First-principles data

Q: What does r²SCAN give for Ir$_4$Zr$_7$Y$_3$ (C2/m)?
A: The Zr–Ir nearest-neighbor distance is 2.68 Å and the Y–Ir nearest-neighbor distance is 3.08 Å.

Q: What does r²SCAN give for ZnWTi$_2$ (P4/mmm)?
A: The Ti–W nearest-neighbor distance is 2.72 Å and the Ti–Zn nearest-neighbor distance is 2.72 Å.

Q: What does r²SCAN give for Al$_2$Fe$_{15}$Zr$_2$ (R-3m)?
A: The first-neighbor distance r(Fe–Fe) is 2.41 Å, the Fe–Al nearest-neighbor distance is 2.55 Å and the Zr–Fe nearest-neighbor distance is 2.93 Å.

Q: What does r²SCAN give for Sr3Ga2Al4 (P-6m2)?
A: The first-neighbor distance r(Al–Al) is 2.57 Å, the Ga–Al nearest-neighbor distance is 2.57 Å, the first-neighbor distance r(Ga–Ga) is 2.57 Å, the Sr–Ga nearest-neighbor distance is 3.46 Å and the Sr–Al nearest-neighbor distance is 3.49 Å.

Q: What does r2SCAN+rVV10 give for AlBa$_3$Sb$_3$ (Cmce)?
A: The Al–Sb nearest-neighbor distance is 2.72 Å, the Ba–Al nearest-neighbor distance is 3.43 Å and the Ba–Sb nearest-neighbor distance is 3.49 Å.

Q: What does r²SCAN give for Mn$_2$YSi$_3$ (Cmcm)?
A: The Mn–Si nearest-neighbor distance is 2.33 Å, the first-neighbor distance r(Si–Si) is 2.37 Å and the Y–Si nearest-neighbor distance is 2.95 Å.

Q: What does r²SCAN give for AuBiOTe (P4/nmm)?
A: The Bi–O nearest-neighbor distance is 2.36 Å, the first-neighbor distance r(Au–Au) is 2.87 Å and the Au–Te nearest-neighbor distance is 2.92 Å.

Q: What does r²SCAN give for MoHfN (P4/nmm)?
A: The Mo–N nearest-neighbor distance is 2.22 Å and the Hf–N nearest-neighbor distance is 2.25 Å.